Computed values

Formula, Case, Theory, Minimum Rh(ads)-Rh(surf) bond distance [Å], "d(C_ads–Rh_surf), shortest [Å]", "d(H_ads–Rh_surf), shortest [Å]", Maximum Rh-C bond length within the adsorbate [Å], Longest intra-adsorbate C-C bond length [Å]
Rh(CH2CHCH2)3 on CH2CHCH2-precovered Rh(211) (2.2 CH2CHCH2/nm²), A = 1.78 nm², rev-vdW-DF2, 2.65, 2.11, 1.94, 2.15, 1.47